DFT results

Crystal  Space group  Case  Method  Substitution energy E$_{sub}$ [eV]
TaW3S4Se4  Pm  Sb substituting for W (site 3 of 3), 1 in 6  r2SCAN+rVV10  4.69